We ran transition-state theory on r²SCAN+rVV10 on the reaction Si-CH3 + HF → Si-F + CH4 of one molecule with one Si-CH3 bond in porous organosilicate glass (SiCOH) with two methyl groups to three Si (modelled as Si27C18O45H54) (at one 1.83 Å bond picked as typical, with the attacked Si bonded to 3 O and 1 C, and the leaving C to 3 H and 1 Si at angles of 110°, 110° and 112° to the bond) (remark: not checked against measurements; the glass is a bond-switching model; no tunnelling or back reaction) and found that its log10 of the prefactor in s⁻¹ (including the zero-point term, 25 °C) is 13.6, its log10 of the rate constant in s⁻¹ (once the molecule is beside the bond, 400 °C) is -1.2, its log10 of the rate per bond in s⁻¹ (in equilibrium with the gas at 1 bar, 400 °C) is -4.9, its log10 of the prefactor in s⁻¹ (including the zero-point term, 400 °C) is 12.7, its log10 of the rate constant in s⁻¹ (once the molecule is beside the bond, 900 °C) is 4.4 and its log10 of the rate per bond in s⁻¹ (in equilibrium with the gas at 1 bar, 900 °C) is -0.4.

We ran transition-state theory on r²SCAN+rVV10 on the reaction Si-H + HF → Si-F + H2 of one molecule with one Si-H bond in Si36N22C28H54 model of a-SiCN:H at 39 at% H (one representative site: d(Si–H) = 1.5 Å, attacked Si neighbors 1 H + 1 N + 2 C, leaving H neighbors 1 Si) (remark: not checked against measurements; the glass is a bond-switching model; no tunnelling or back reaction) and found that its log10 of the prefactor in s⁻¹ (including the zero-point term, 900 °C) is 13.3.

When the reaction Si-CH3 + NH3 → Si-NH2 + CH4 of one molecule with one Si-CH3 bond in amorphous hydrogenated silicon carbide (a-SiC:H) containing 42 at.% hydrogen (Si40C44H60 model) (attack at Si in 4-fold C coordination, breaking a typical 1.88 Å bond to C, which has 3 H and 1 Si nearest neighbors and bond angles of 106°, 108° and 120° with that bond) is calculated with transition-state theory on r²SCAN+rVV10 (remark: not checked against measurements; the glass is a bond-switching model; no tunnelling or back reaction), the log10 of the prefactor in s⁻¹ (including the zero-point term, 900 °C) is 13.1.

When the reaction Si-C + H2 → Si-H + H-C of one molecule with one Si-C bond in organosilicate glass (SiCOH) with CH2 as a quarter of its bridges (modelled as Si32C16O48H32) (at one 1.87 Å bond picked for a low product, with the attacked Si bonded to 2 O and 2 C, and the leaving C to 2 H and 2 Si at angles of 107°, 111° and 116° to the bond) is calculated with transition-state theory on r²SCAN+rVV10 (remark: not checked against measurements; the glass is a bond-switching model; other bonds change too; no tunnelling or back reaction), the log10 of the prefactor in s⁻¹ (including the zero-point term, 25 °C) is 9.2, the log10 of the rate constant in s⁻¹ (once the molecule is beside the bond, 400 °C) is -12.3, the log10 of the rate per bond in s⁻¹ (in equilibrium with the gas at 1 bar, 400 °C) is -14.6, the log10 of the prefactor in s⁻¹ (including the zero-point term, 400 °C) is 9.2, the log10 of the rate constant in s⁻¹ (once the molecule is beside the bond, 900 °C) is -3.3 and the log10 of the rate per bond in s⁻¹ (in equilibrium with the gas at 1 bar, 900 °C) is -5.6.